Formula, Space group, Method, Longitudinal sound velocity v_l (polycrystalline average) [km s⁻¹], Transverse elastic wave velocity v_t of the polycrystalline material [km s⁻¹], Elastic Debye temperature [K]
GaSnO2, R-3m, "r2SCAN, from the elastic constants", 5.74, 2.98, 405
ordered TiGe0.125Si0.875, P-1, "r2SCAN, from the elastic constants", 7.96, 4.73, 630
In6Se7, P21/m, "r2SCAN+rVV10, from the elastic constants", 3.39, 1.87, 209